First-principles data

With PBEsol, we obtain for ZnAl₄Si (I4₁/amd, No. 141) a D(E) averaged from about 0.4 eV below to about 0.4 eV above E_F of 0.381 states/eV per atom.
With r2SCAN+rVV10, we obtain for CoF₃ (R3̄c, No. 167) (remark: doubtful: the run may have ended in a false, metastable or unconverged electronic or spin state) a D(E) averaged from about 0.4 eV below to about 0.4 eV above E_F of 0.339 states/eV per atom and a spin polarization near E_F of -91.42 %.
Calculations on Ni₃Sb (P6₃/mmc, No. 194) with PBEsol yield a D(E) averaged from about 0.4 eV below to about 0.4 eV above E_F of 0.801 states/eV per atom and an ω_max(Γ) of the simulation cell of 265.1 1/cm.
Calculations on Ti₃VC₂ (R3̄m, No. 166) with HSE06 yield a D(E) averaged from about 0.4 eV below to about 0.4 eV above E_F of 0.478 states/eV per atom.
Calculations on Lu₂HfN₃ (P3̄m1, No. 164) with r2SCAN yield a D(E) averaged from about 0.4 eV below to about 0.4 eV above E_F of 0.165 states/eV per atom.
With r2SCAN, we obtain for Ta₂Nb₄C₃N₃ (P3m1, No. 156) a D(E) averaged from about 0.4 eV below to about 0.4 eV above E_F of 0.376 states/eV per atom.
Calculations on Co₂HfGa (P4/mmm, No. 123) with r2SCAN+rVV10 yield a D(E) averaged from about 0.4 eV below to about 0.4 eV above E_F of 0.651 states/eV per atom.
Calculations on AlB2-type HfB₂ (P6/mmm, No. 191) with PBEsol+SOC yield a D(E) averaged from about 0.4 eV below to about 0.4 eV above E_F of 0.099 states/eV per atom.
With PBEsol, we obtain for V₆WO₁₂ (R3̄, No. 148) (same cell size and shape as In₆WO₁₂) (remark: doubtful: this method may have relaxed the cell to another structure than the given one) a D(E) averaged from about 0.4 eV below to about 0.4 eV above E_F of 0.654 states/eV per atom and a spin polarization near E_F of 96.68 %.
With BLYP, we obtain for Mg₂Sc₂Ni (Fmmm, No. 69) a D(E) averaged from about 0.4 eV below to about 0.4 eV above E_F of 0.771 states/eV per atom.
With r2SCAN, we obtain for Ba₂Cd₂Au₄ZnAg (C222, No. 21) a D(E) averaged from about 0.4 eV below to about 0.4 eV above E_F of 0.396 states/eV per atom, a G_VRH of 12.56 GPa, a Young's modulus (Voigt–Reuss–Hill average) of 35.20 GPa, an ω_max(Γ) of the simulation cell of 138.2 1/cm, a polycrystalline Poisson's ratio ν (Hill average) of 0.401 and a longitudinal wave speed c_L in a polycrystal of 2.780 km s⁻¹.
With AM05, we obtain for ZrPdPt7 (Fmm2) a D(E) averaged from about 0.4 eV below to about 0.4 eV above E_F of 0.858 states/eV per atom.
Calculations on antiperovskite Ti₃InC with N12 yield a D(E) averaged from about 0.4 eV below to about 0.4 eV above E_F of 0.724 states/eV per atom.
Calculations on ordered In₀.₇₅Ga₀.₂₅Sb₀.₅As₁.₅ (P3m1, No. 156) (same cell size and shape as In₃GaAl₂As₆) with PBEsol yield a D(E) averaged from about 0.4 eV below to about 0.4 eV above E_F of 0.295 states/eV per atom.
With HSE06, we obtain for ordered Hf₀.₇₅Zr₀.₂₅GeSb (I4mm, No. 107) (at a pressure of 2 GPa) a D(E) averaged from about 0.4 eV below to about 0.4 eV above E_F of 0.270 states/eV per atom.
Calculations on rock salt InAs (Fm3̄m, No. 225) with LAK yield a D(E) averaged from about 0.4 eV below to about 0.4 eV above E_F of 0.507 states/eV per atom.